DFT results

In2Ga2N3Sb (space group R3m) by DFT-PBEsol -> elastic stiffness constant C33 162.0 GPa, elastic stiffness constant C44 22.14 GPa, Poisson's ratio from the Hill-averaged bulk and shear moduli 0.367, speed of sound (longitudinal, polycrystalline) 4.510 km/s, aggregate shear-wave velocity V_S 2.066 km/s, θ_D from the mean sound velocity 269.3 K
Cd3Se4Sn (space group Pm-3m, cubic) by DFT-PBEsol -> atomic volume 23 Å^3/atom
MgO6Sc2Si (space group R-3, rhombohedral) by DFT-PBEsol -> ε(0) 16
LiInSe2 (lithium indium selenide) (space group P-4m2, tetragonal) by DFT-HSE06 -> calculated electronic band gap 2.2 eV; vs observed: LiInSe2 (Pna21): band gap = 2.86 eV
LaNaO4V (space group P4/nmm, tetragonal), -2.25% strain applied along the [001] axis by DFT-HSE06 (remark: not the ground state) -> highest spin moment of any atom 0.768 μB, strain-induced change in total energy 1.800 meV per atom, uniaxial stress (+ tensile, − compressive) -2.042 GPa
Al2Ta3Zr (space group Fmm2, orthorhombic) by DFT-HSE06 -> atomic volume 18 Å^3/atom
Zr3AlCN (space group P-3m1) by DFT-HSE06 (remark: doubtful: it includes the strain energy of another functional's geometry) -> enthalpy of formation -1.1 eV atom⁻¹
K4Na4SOSe2 (space group I4mm) by Hartree-Fock (remark: doubtful: the cell and its end members may not have kept one structure) -> K2Na2SSe–K2Na2OSe mixing energy (P4mm endmembers as reference) -9.350 meV per atom
Si11Sn3 (space group I-4m2, tetragonal) by optB88-vdW (remark: doubtful: the gap is so narrow that the bands may be crossed or inverted) -> calculated minimum direct band gap 0.093 eV
HgZn7S6Te2 (space group P3m1) by DFT-r2SCAN -> enthalpy of formation -0.7 eV atom⁻¹
AgCuGaInTe4 (space group I-4, tetragonal) by DFT-r2SCAN -> wavenumber of the lowest-lying optical phonon at the Brillouin zone centre (negative if imaginary) 40.26 cm-1
Ca2O4Pd (space group Cmmm, orthorhombic) by DFT-PBEsol -> atomic volume 14 Å^3/atom
Al4As2PSb (space group P-42m, tetragonal) by r2SCAN+rVV10 -> calculated electronic band gap 0.9 eV
HgSeTe2Zn2 (space group Imm2, orthorhombic), -0.5% strain applied along the [010] axis by DFT-HSE06 -> longest Hg bond length in the first coordination shell 2.801 Å, mean ε_trans 0.147 %
Cs2I4Pb (space group C2/m, monoclinic) by DFT-r2SCAN -> enthalpy of formation -1.5 eV atom⁻¹
AgCu3 (space group Cmmm, orthorhombic) by DFT-PBEsol -> atomic volume 13 Å^3/atom